[optB88-vdW] rhombohedral ReSSe in R3m, #160: volume = 19.3 Å³/atom